Simulation summary

DFT (PBEsol) run on N1 Ti1 V2 in P4/nmm, No. 129 finished: c33 = 378.7 GPa, c44 = 60.58 GPa, isotropic Poisson ratio (VRH) = 0.330, isotropic aggregate V_P = 7.617 km s⁻¹, polycrystalline transverse sound velocity = 3.837 km s⁻¹, Debye temperature from elastic constants = 569.5 K
DFT (PBEsol) run on W3Pt in Pm-3n finished: isotropic Poisson ratio (VRH) = 0.344, isotropic aggregate V_P = 4.871 km s⁻¹, polycrystalline transverse sound velocity = 2.373 km s⁻¹, Debye temperature from elastic constants = 318.1 K
DFT (LDA) run on zinc-blende gallium nitride in F-43m, No. 216, -0.8% uniaxial strain along [110] finished: direction-averaged hole mass m_h (harmonic mean) = 0.393 m_0, E_strained − E_unstrained = 0.733 meV/atom, uniaxial stress (tension positive) = -2.294 GPa [measured: unstrained GaN (zincblende, wurtzite): hole mass = 0.6 m_e (300 K)]
PBE0 run on α-boron finished: computed E_gap = 2.73 eV [measured: B (phase not stated): band gap = 1.6 eV (298 K, indirect)]